Simulation summary

When TaScBa$_{2}$O$_{6}$ in P4/mmm is calculated with PBEsol (remark: doubtful), the hole conductivity effective mass (directional harmonic mean) is 1.632 mₑ.

We ran BEEF-vdW on Hg1 K1 N3 O6 in R3, #146 (remark: doubtful) and found that its hole conductivity effective mass (directional harmonic mean) is 1.587 mₑ.